tetragonal Na<sub>2</sub>Au [I4/mcm, No. 140] / r2SCAN+D3(BJ) (remark: doubtful: it includes the strain energy of another functional's geometry) / formation energy: -0.28 eV/atom